DFT results

At the HSE06 hybrid DFT level, rhombohedral hafnium niobium oxide (HfNb₃O₈) in R3̄m (+1% biaxial strain in the (0001) plane) shows a theoretical band gap of 0.00 eV.
At the GW (G0W0 from HSE06) level, La2Y2O4I3Br in I4mm shows a theoretical band gap of 5.67 eV.
At the HSE06 hybrid DFT level, trigonal lanthanum silver antimonide (LaAg₃Sb₂) in P3̄m1 (+1.12% shear strain between [1-100] and [11-20]) (remark: doubtful: the gap is so narrow that the bands may be crossed or inverted) shows a theoretical band gap of 0.12 eV.
At the OFR2 level, orthorhombic lithium tantalum sulfide (LiTaS₃) in Pnma (+1% biaxial strain in the (010) plane) shows a theoretical band gap of 0.90 eV.
According to TASK, rhombohedral magnesium cadmium sulfide (MgCd₆S₇) in R3m has a theoretical band gap of 2.84 eV.
According to M06-SX, tetragonal InSnBi intermetallic in I4mm has a theoretical band gap of 0.00 eV.
At the DFT-LDA level, POF in P21 (remark: doubtful: the k-points may have missed a band edge, or a crossing of bands) shows a theoretical band gap of 3.76 eV.
According to optB88-vdW, tetragonal Ti₃Mo₄ intermetallic in I4/mmm has a theoretical band gap of 0.00 eV.
According to HSE12, C8H18N2O4 in C2/m (at 4.5 GPa) has a theoretical band gap of 6.95 eV.
According to DFT (PBEsol), trigonal SnZn₅Se₅Te in P3m1 has a theoretical band gap of 0.00 eV.
According to r2SCAN-L, trigonal barium tantalum chromium oxide (Ba₃Ta₂CrO₉) in P3̄m1 (-1% uniaxial strain along [0001]) has a theoretical band gap of 0.00 eV.
According to HSE06 hybrid DFT, Li10SiP2Se12 in P42mc (+1% uniaxial strain along [100]) has a theoretical band gap of 2.45 eV.